Task: estimate the HSE result for V_O + H near the Si₄O₅N₂/Si(001) interface (1.5 Å into the a-Si₄O₅N₂ from interface 1) (remark: one site in one model; a metastable level; the passivant doesn't stay bonded at the defect; its rebonding leaves an atom further out short of a bond; this method missed its lab check).
Answer: trap energy E_T − E_V for the 0/-1 transition, referenced to the Si valence band 0.03 eV

Task: estimate the r²SCAN result for a Si vacancy near the SiO₂/Si(111) interface (1.9 Å deep on the Si side of interface 1, 4 Si bonds at the site) (remark: one site in one model; one charge is only metastable; a lower electronic state wasn't relaxed; the same calculation in HSE06 missed its lab check).
Answer: trap energy E_T − E_V for the +2/+1 transition, referenced to the Si valence band -0.21 eV